| Crystal | Symmetry | Case | Method | Valence band maximum below the vacuum level [eV] |
|---|---|---|---|---|
| As2 Ba1 Ca1 Cd1 | Cmc21 | (100)-oriented surface, film thickness 8.8 Å | HISS | 4.13 |
| Cd2 H2 O3 | P-3m1 | 2D sheet, 2-layer slab | MGGAC | 4.18 |